Calculations on a neutral Ni-site vacancy (VNi) (site 4 of 5) in Mn-Fe-Pd-Ni compound Mn2FePdNi8 (Amm2) (24-atom cell) with GGA-PBEsol yield an electronic density of states near the Fermi level (within about 0.4 eV) of 1.022 states/eV per atom, a degree of spin polarisation around EF of -4.99 %, a total spin magnetic moment of the cell of 28.27 Bohr magnetons and a largest single-site spin moment (m_max) of 3.317 Bohr magnetons.
With HSE, we obtain for Pt incorporated on the Au sublattice (PtAu) (site 1 of 3) in Sr2Au4InSi3 (strontium gold indium silicide) (P-4m2) (25% Pt) an electronic density of states near the Fermi level (within about 0.4 eV) of 0.337 states/eV per atom.
With HSE, we obtain for Re incorporated on the Si sublattice (ReSi) in full-Heusler Co2FeSi (1 in 8) an electronic density of states near the Fermi level (within about 0.4 eV) of 0.191 states/eV per atom, a degree of spin polarisation around EF of 58.11 %, a total spin magnetic moment of the cell of 49 Bohr magnetons and a largest single-site spin moment (m_max) of 3.324 Bohr magnetons.
Calculations on a neutral N interstitial in Hf3TiC2N2 (C2/m) (48-atom cell) with HSE yield an electronic density of states near the Fermi level (within about 0.4 eV) of 0.229 states/eV per atom.
With HSE, we obtain for Hf substituting for Ca (next to 3 Ga, 7 In and 3 Pt) in Ca2Pt2In3Ga (Cm) (1 in 8) an electronic density of states near the Fermi level (within about 0.4 eV) of 0.343 states/eV per atom.
With GGA-PBEsol, we obtain for CuMnZrS4 (copper manganese zirconium sulfide) (Imma) an electronic density of states near the Fermi level (within about 0.4 eV) of 0.471 states/eV per atom, a degree of spin polarisation around EF of -1.92 % and a largest single-site spin moment (m_max) of 3.063 Bohr magnetons.
With r²SCAN, we obtain for a neutral Sc-site vacancy (VSc) in Sc3SiC (Pm-3m) (40-atom cell) an electronic density of states near the Fermi level (within about 0.4 eV) of 0.359 states/eV per atom.
With GGA-PBEsol, we obtain for the Fe-Co-Sn compound FeCoSn2 (P4/mmm) an electronic density of states near the Fermi level (within about 0.4 eV) of 0.813 states/eV per atom, a degree of spin polarisation around EF of -6.85 %, a largest single-site spin moment (m_max) of 1.128 Bohr magnetons, a magnetocrystalline anisotropy K per atom (K > 0 for an easy axis) of 0.023 meV/atom, a uniaxial magnetocrystalline anisotropy constant Ku (positive for easy axis) of 0.252 MJ/m³ and an orbital contribution to the magnetic moment of the most magnetic element of 0.044 Bohr magnetons.
With r²SCAN, we obtain for the Mn-Cr-Co compound Mn7CrCo (Fmm2) an electronic density of states near the Fermi level (within about 0.4 eV) of 1.355 states/eV per atom.
Calculations on O substituting for N (next to 1 In and 3 Zn) in Zn3In2Ge3N8 (Cmm2) (1 in 16) with r²SCAN yield an electronic density of states near the Fermi level (within about 0.4 eV) of 0.080 states/eV per atom.
With r2SCAN+D3(BJ), we obtain for Ga incorporated on the Zn sublattice (GaZn) (site 3 of 3) in Ca-Zn compound CaZn11 (I4_1/amd) (1 in 22) an electronic density of states near the Fermi level (within about 0.4 eV) of 0.195 states/eV per atom.
With TM, we obtain for Ti substituting for Nb (next to 2 Au and 12 Nb) in Nb3Au2 (I4/mmm) (1 in 15) an electronic density of states near the Fermi level (within about 0.4 eV) of 0.701 states/eV per atom.
With GGA-PBEsol, we obtain for a neutral Ir-site vacancy (VIr) (site 2 of 3) in W-Ru-Ir compound W2Ru3Ir3 (Pm) (32-atom cell) an electronic density of states near the Fermi level (within about 0.4 eV) of 0.646 states/eV per atom.
Calculations on Ni substituting for Si (4-fold site) in Sr2MgAu4Si3 (P-4m2) (1 in 12) with r2SCAN+rVV10 yield an electronic density of states near the Fermi level (within about 0.4 eV) of 0.418 states/eV per atom.
With HSE12s, we obtain for neutral Ag on the Al site (AgAl) in Ag-Zn-Al compound Ag2Zn5Al (I4/mmm) (32-atom cell) an electronic density of states near the Fermi level (within about 0.4 eV) of 0.232 states/eV per atom.
Calculations on a neutral Mg-site vacancy (VMg) (site 4 of 5) in Mg-Ag-In compound Mg14AgIn (P4/mmm) (32-atom cell) with r²SCAN yield an electronic density of states near the Fermi level (within about 0.4 eV) of 0.422 states/eV per atom.
Calculations on the V-Al-Fe compound VAl2Fe (Fmmm) with PBEsol+SOC yield an electronic density of states near the Fermi level (within about 0.4 eV) of 0.836 states/eV per atom, a largest single-site spin moment (m_max) of 1.947 Bohr magnetons and a maximum on-site orbital magnetic moment (absolute value) of 0.066 Bohr magnetons.
With optB88-vdW, we obtain for a neutral Pd-on-Sb antisite (4-fold site) in Ba2MgPd4Sb3 (P-4m2) (30-atom cell) an electronic density of states near the Fermi level (within about 0.4 eV) of 0.532 states/eV per atom.
With GGA-PBEsol, we obtain for Ca2MgPt7P3 (calcium magnesium platinum phosphide) (I-4m2) an electronic density of states near the Fermi level (within about 0.4 eV) of 0.324 states/eV per atom.
With r²SCAN, we obtain for Si incorporated on the In sublattice (SiIn) in Ti4AuInN2 (titanium gold indium nitride) (P-6m2) (1 in 4) an electronic density of states near the Fermi level (within about 0.4 eV) of 0.473 states/eV per atom.
Calculations on a neutral Fe-site vacancy (VFe) in W-Fe-Zn compound WFe4Zn (F-43m) (24-atom cell) with AM05 yield an electronic density of states near the Fermi level (within about 0.4 eV) of 0.925 states/eV per atom, a degree of spin polarisation around EF of -4.56 %, a total spin magnetic moment of the cell of 23.46 Bohr magnetons and a largest single-site spin moment (m_max) of 1.873 Bohr magnetons.
With r²SCAN, we obtain for the V-Mo-Al compound V6MoAl (Amm2) an electronic density of states near the Fermi level (within about 0.4 eV) of 1.071 states/eV per atom.
Calculations on Re incorporated on the Ni sublattice (ReNi) in tetrataenite (NiFe) (25% Re) with r2SCAN+rVV10 yield an electronic density of states near the Fermi level (within about 0.4 eV) of 0.862 states/eV per atom, a degree of spin polarisation around EF of -4.44 %, a total spin magnetic moment of the cell of 10.73 Bohr magnetons and a largest single-site spin moment (m_max) of 2.611 Bohr magnetons.
With GGA-PBEsol, we obtain for the Mg-Pd-Bi compound MgPd5Bi (P4/mmm) an electronic density of states near the Fermi level (within about 0.4 eV) of 0.477 states/eV per atom.
Calculations on CaY2ZrP4 (calcium yttrium zirconium phosphide) (P2/m) with DFT-LDA yield an electronic density of states near the Fermi level (within about 0.4 eV) of 0.177 states/eV per atom.
Calculations on a neutral Mg-site vacancy (VMg) in Ca-Mg-Au compound CaMg4Au2 (P4_2/mnm) (28-atom cell) with r²SCAN yield an electronic density of states near the Fermi level (within about 0.4 eV) of 0.392 states/eV per atom.
Calculations on Ag2In (I41/amd) with HSE yield an electronic density of states near the Fermi level (within about 0.4 eV) of 0.256 states/eV per atom.
Calculations on Pt6GaGe (platinum gallium germanide) (I-42m) with TM yield an electronic density of states near the Fermi level (within about 0.4 eV) of 0.487 states/eV per atom.
Calculations on a neutral Pt-site vacancy (VPt) (site 4 of 4) in Ca-La-Pt compound Ca3LaPt8 (P1) (36-atom cell) with HSE yield an electronic density of states near the Fermi level (within about 0.4 eV) of 0.491 states/eV per atom.
With r²SCAN, we obtain for C substituting for N (site 1 of 2) in Ga5AlN2As4 (Cm) (1 in 6) an electronic density of states near the Fermi level (within about 0.4 eV) of 0.117 states/eV per atom.
With TM, we obtain for neutral Se on the vanadium site (Se_V) in MoVSe4 (molybdenum vanadium selenide) (Pmma) (24-atom cell) an electronic density of states near the Fermi level (within about 0.4 eV) of 0.482 states/eV per atom, a degree of spin polarisation around EF of -2.25 % and a largest single-site spin moment (m_max) of 0.651 Bohr magnetons.
Calculations on a neutral Rh-on-Si antisite (5-fold site) in MgLa2Rh4Si3 (P-4m2) (30-atom cell) with r²SCAN yield an electronic density of states near the Fermi level (within about 0.4 eV) of 0.521 states/eV per atom.